r²SCAN run on Rb2OsO4 (space group P-62m) finished: ρ_calc = 5.70 g cm⁻³, cohesive energy = 4.54 eV atom⁻¹
r²SCAN run on orthorhombic Sc3Ni2Si3 (space group Cmcm) finished: E_form = -0.90 eV atom⁻¹